Calculated properties

reaction [Ti(OH)₄(H₂O)₂] + Br⁻ + H⁺ ⇌ [TiBr(OH)₃(H₂O)₂] + H₂O in aqueous solution; ωB97M-V/SMD//B3LYP-D4 with 12 explicit outer waters plus a DLPNO-CCSD(T) correction found without them (remark: not checked against measurements, and ωB97M-V/SMD's mean absolute error on binding constants is 1.8 log units); log10 equilibrium constant (25 °C) 0.0
the aqueous equilibrium [Si(C2H4NO2)(OH)5]²⁻ + C2H5NO2 ⇌ [Si(C2H4NO2)2(OH)4]²⁻ + H2O, ligand, in any protonation state: glycinate; PBE0-D3(BJ)/SMD//B3LYP-D4 with no outer waters (remark: not checked against measurements, and ωB97M-V/SMD's mean absolute error on binding constants is 8.1 log units); log10 equilibrium constant (25 °C) 3.0
reaction [SiO₂(OH)₂]²⁻ + C₄H₆O₆ ⇌ [Si(C₄H₃O₆)(OH)₃]²⁻ + H₂O in aqueous solution, ligand, in any protonation state: L-tartrate; PBE0-D3(BJ)/SMD//B3LYP-D4 with 12 explicit outer waters (remark: not checked against measurements, and ωB97M-V/SMD's mean absolute error on binding constants is 1.8 log units); log10 equilibrium constant (25 °C) 15.6
aqueous speciation reaction [Ge(OH)₄] + C₃H₆O₃ = [Ge(C₃H₄O₃)(OH)₂(H₂O)] + H₂O, ligand, in any protonation state: L-lactate; ωB97M-V/SMD//B3LYP-D4 with 12 explicit outer waters (remark: not checked against measurements, and ωB97M-V/SMD's mean absolute error on binding constants is 1.8 log units); log10 equilibrium constant (25 °C) 5.3; ΔG° of reaction at 25 °C -30.2 kJ mol⁻¹